Formula  Case  Theory  Remark  Electron affinity [eV]
ordered CrI0.5Br2.5  nanosheet  HSEsol  doubtful  4.50
Sb2Te3  sheet  LDA  -  4.36
AsFPt  nanosheet  LDA  doubtful  4.49
ClScTe  nanosheet, biaxial in-plane strain ε = +2%  HSEsol  doubtful  3.28
ordered Sn0.5Ge0.5Se  nanosheet, biaxial in-plane strain ε = +1.5%  rev-vdW-DF2  -  4.11
MoSe2  nanosheet  HSE06  -  3.76
WMoTe4  sheet  MS2  -  3.87
ordered AsSbSe1.5Te1.5  nanosheet  PBEsol  doubtful  4.71
ordered In0.5Ga0.5S  nanosheet  PBEsol+D3(BJ)  doubtful  3.91
OSn  nanosheet, biaxial in-plane strain ε = +4%  r2SCAN  -  2.50
SbVC2  sheet  HSEsol  doubtful  5.46
PTeSbSe2  sheet, on the lattice of PTeAsSe2  rev-vdW-DF2  doubtful  4.40
InTe  nanosheet  PBE  -  3.90
ordered W0.5Mo0.5S2  nanosheet, uniaxially strained by +3.2% along a shortest lattice vector, transverse dimensions unchanged  HSE06@PBE  -  3.87
S4SnZr  nanosheet  PBE  -  6.27
As2Se3  nanosheet  MS2  -  4.72
SnCdSe2  sheet, +0.75% uniaxial strain along a shortest lattice vector  HSE06@PBE  doubtful  3.86
MoO8V2  nanosheet  PBEsol  doubtful  7.17
H6Na2O6Sn  nanosheet  PBE+D3(BJ)  -  1.99
CaH2O2  nanosheet, biaxial in-plane strain ε = +3%  r2SCAN  -  0.81
GaS  sheet  PBE  -  3.78
AlAs2Br2Nb  nanosheet, biaxial in-plane strain ε = +0.8%  HSE06@PBE  doubtful  4.51
ordered Hf0.5Ti0.5S3  nanosheet, biaxial in-plane strain ε = +1%  PBE  doubtful  5.18
Cl2Hg  nanosheet, constrained to the CdCl2 lattice  PBEsol  -  4.88
ordered GeS0.25Se0.25Te0.5  nanosheet  vdW-DF-cx  -  3.66
HO3PSn  nanosheet  LDA  -  2.31
IK  nanosheet, constrained to the TlI lattice  r2SCAN  -  1.25
ordered In0.75Ga0.25Se0.75S0.25  nanosheet, biaxial in-plane strain ε = +2.4%  revPBE+D3(BJ)  -  4.41
ordered BiInSe0.5Te2.5  nanosheet  PBE0@PBE  doubtful  4.10
SeTeW  nanosheet, biaxial in-plane strain ε = -1.2%  r2SCAN  -  3.41
GeSb2SeTe3  sheet, +3.6% uniaxial strain in its plane, at right angles to a shortest lattice vector, other dimensions held  PBE0@PBE  doubtful  4.98
Bi2Te3  nanosheet  LDA  -  4.66